Ba3Ti2PbO9 (space group Amm2), neutral Pb interstitial, 30-atom cell by LDA (remark: doubtful: the moment doesn't fit the electron count, so bands are partly filled on this k-mesh) => net spin moment of the cell 0.831 μB, largest spin moment on one atom 0.167 μB